crystal; space group; system; theory; remark; result
Ni(CH3N(CH3)CH2CHN(CH3)CH3)Cl2 adsorbed on Al-terminated NiAl(100); -; -; rev-vdW-DF2; some starts fell apart, so it may be short-lived; "net Bader charge on the adsorbate -3.12 e; work function change on adsorption (one adsorbate per 1.49 nm²) -0.80 eV; highest harmonic wavenumber of the adsorbate 3059 cm-1"
V2N; P-31m; Zn migration by the vacancy mechanism, on V's site, paired with a vacancy of V; r2SCAN meta-GGA; a structure wasn't relaxed in its final electronic state; "Bader charge of Zn (at the transition state) 0.31 e; magnetic moment of Zn (at the transition state) 0 μB; relaxation volume (at the transition state) 1.8 Å³; shortest Zn-N distance (at the transition state) 2.09 Å; shortest Zn-V distance (at the transition state) 2.66 Å"